Simulation summary

r2SCAN+rVV10 run on Ru (0001), bare, reaction HfCp(NMe2)3 → Hf(C5H5)(NMe2)2* + NMe2* (HfCp(NMe2)3 = (cyclopentadienyl)tris(dimethylamido)hafnium) at a full inhibitor layer of ethanol (bound by EtOH → C2H5O* + ½ H2; 5.7 per nm²), less one molecule per cell,, 1.57 nm² supercell (remark: an unconfirmed saddle; the inhibitors move aside, over an unknown barrier) finished: Bader net atomic charge of the reacting Ru at the saddle point = 0.03 e, Bader net atomic charge of the reacting Hf at the saddle point = 2.45 e, Bader net atomic charge of the reacting N at the saddle point = -1.14 e